Computed values

compound & system & theory & remark & result \\
\hline
HCOO(a) → HCO(a) + O(a) on the Mo(111) facet & - & r²SCAN+rVV10//rev-vdW-DF2 & not checked against measurements & reaction energy at infinite separation of the adsorbed species -0.32 eV \\
pristine Co(0001) & reaction Hf(NMe2)4 → Hf(NMe2)3* + NMe2* (Hf(NMe2)4 = tetrakis(dimethylamido)hafnium) at a full inhibitor layer of bis(dimethylamino)dimethylsilane (bound by SiMe2(NMe2)2 → SiC6H17N2* + ½ H2; 0.7 per nm²), 1.47 nm² periodic slab model & r²SCAN+rVV10 & not checked against measurements; the inhibitors move aside, over an unknown barrier & ΔE_rxn (separated reactants → adsorbed products) -2.34 eV \\
bond cleavage in adsorbed MoOCl4 yielding MoOCl3* + Cl* on the Mo/Si termination of tetragonal MoSi2(110) & - & rev-vdW-DF2 & this method puts whole depositions too far uphill & reaction energy at infinite separation of the adsorbed species -0.75 eV \\
H-terminated Si(110) except at the reaction site & reaction CH3* + H* → CH4(g) (recombinative desorption) at two top atoms that surface each other across a trough (Si-CH3 and Si-H), 1.25 nm² simulation cell & RPBE//r²SCAN+rVV10 & not checked against measurements & overall reaction energy, products separated 1.48 eV; ΔE_rxn (adsorbed products, before desorption) 1.53 eV; product desorption energy -0.05 eV \\
CH3NH2(a) → CH3NH(a) + H(a) on the Cu(111) facet & - & optB88-vdW//rev-vdW-DF2 & not checked against measurements & reaction energy at infinite separation of the adsorbed species 0.65 eV \\
amorphous HfO2 with 6.7 OH/nm² & reaction O-H* + Hf(NMe2)4 → O-Hf(NMe2)3* + HNMe2 (Hf(NMe2)4 = tetrakis(dimethylamido)hafnium) at a full inhibitor layer of ethanol (bound by EtOH + OH* → C2H5O* + H2O; 5.9 per nm²), less one molecule per cell,, 1.19 nm² periodic slab model & ωB97M-V//r²SCAN+rVV10 & not checked against measurements; one patch of a glass that a learned potential made; the separated products may be too high & net reaction energy with reactants and products at infinite separation -0.21 eV \\
reaction Ru(PhEt)* + O* → Ru(cyclo[C(CHCH3)CHCHCHCHCH])* + OH* on Ru(0001) & PhEt: ethylbenzene & RPBE//rev-vdW-DF2 & this method puts whole depositions too far uphill & reaction energy at infinite separation of the adsorbed species 1.12 eV \\
SiO2 (amorphous) & reaction Si-O + HBr → Si-Br + H-O of one molecule with one Si-O bond, scission of a representative 1.62 Å bond, with 4 O around the attacked silicon and 2 Si subtending 128° at the leaving oxygen & rev-vdW-DF2 on r²SCAN+rVV10 geometries & the same calculation in r2SCAN+rVV10 missed its lab check on reaction energies; a learned potential made the glass & E(product) − E(empty glass) − E(free molecule) 1.19 eV \\
reaction cyclo[C(CH2CH3)(SiH)CHCHCHCH]* → cyclo[C(CH2CH3)(Si)CHCHCHCH]* + H* on Si-terminated NiSi2(111) & - & rev-vdW-DF2 & not checked against measurements & reaction energy at infinite separation of the adsorbed species 0.13 eV \\
the reaction AlHCl* → AlH* + Cl* on Al-terminated γ-TiAl(110) & - & r²SCAN+rVV10//rev-vdW-DF2 & this method puts whole depositions too far uphill; the slab's lower magnetic state isn't used & reaction energy at infinite separation of the adsorbed species 0.25 eV \\
BHF(a) → BF(a) + H(a) on the Ir(211) facet & - & RPBE//rev-vdW-DF2 & not checked against measurements & reaction energy at infinite separation of the adsorbed species -1.43 eV \\
β-Si3N4(0001) passivated by 6.0 NH2 and 6.0 NH per nm² & etch step (*N)2(*NH)SiF + CHF3(g) → (*N)2SiF2 + *NH(CHF2) (CHF3 breaking the Si-N back bond (to *NH)), in-plane supercell area: 1.50 nm2 & rev-vdW-DF2//r²SCAN+rVV10 & not checked against measurements; other bonds change too & lowest reaction energy found among the sites, separated reactants to product 2.18 eV \\